| compound | symmetry | theory | volume [Å³/atom] |
|---|---|---|---|
| TaNbW2 | Pmmm | DFT-PBEsol | 16 |
| Zr4N3 | C2/m | BEEF-vdW | 14 |